compound; space group; system; method; remark; result
triclinic C6Mo3TaTi4; P1, triclinic; -; PET-MAD-S 1.6 (machine-learned potential); -; energy of formation -0.65 eV per atom
monoclinic C5Mo2Ti3; C2/m, monoclinic; -; r2SCAN+SOC; -; volume 10.1 Å³ per atom
rhombohedral Al2B4N5P; R3, rhombohedral; -; PBEsol+D3; -; mean electron mass 0.80 electron masses
orthorhombic Ba3Cu2O5; Immm, orthorhombic; -; WC; doubtful: it includes the strain energy of another functional's geometry; energy of formation -1.98 eV per atom
trigonal AsHfMo; P31m, trigonal; neutral H interstitial (H_i), 27-atom cell, from the pure elements; r2SCAN; -; defect formation energy -0.04 eV
La2IrAu3Al4; C222; Ag substituting for Au (4-fold site), 1 in 9; PBEsol; -; substitution energy 0.79 eV
B1 niobium carbide; -; Bi at the Nb position (BiNb), 1 in 16; SevenNet-l3i5 (machine-learned potential); -; substitution energy 7.23 eV
TiCo2NiSi2; P21/m; (010) surface, 7.3 Å film; HSE06; -; computed band gap 0.00 eV
trigonal Ba3FeO6Sb2; P-3m1, trigonal; (10-10) surface plane, 15.0 Å film; PBEsol; not the ground state; net moment 0.35 μB per atom
cubic Ge4Si3Ta; P-43m, cubic; -; PBEsol; -; volume 22.6 Å³ per atom
HgPo; P3121; -; HSE06; -; "computed widest gap near the Fermi level 0.596 eV; computed gap between filled and empty levels 0.596 eV"
monoclinic AgBiCuF8; Cm, monoclinic; -; rev-vdW-DF2; -; "spin polarisation near the Fermi level -2.00 %; largest spin moment on one atom 0.611 μB"
tetragonal KLi2SbSe4; I-42m, tetragonal; -; DD-RSH-CAM; -; "computed widest gap near the Fermi level 2.782 eV; computed gap between filled and empty levels 2.782 eV"
trigonal Mo2S5Te3W2; P3m1, trigonal; neutral O interstitial (O_i), 48-atom cell; r2SCAN+rVV10; doubtful: the cells may differ in a second way, such as a distortion that only some of them made, so their differences needn't come from the stated change; computed gap between filled and empty levels 0.000 eV
CoPdNi2; P-6m2; (11-20) surface, 3.8 Å film; vdW-DF-C09; -; "density of states within about 0.2 eV of the Fermi level 1.400 states/eV per atom; spin polarisation near the Fermi level -75.65 %; largest spin moment on one atom 1.972 μB"
rhombohedral Al3Mo2V2; R-3m, rhombohedral; (0001) surface plane, 12.3 Å film; PBEsol; -; density of states within about 0.2 eV of the Fermi level 0.802 states/eV per atom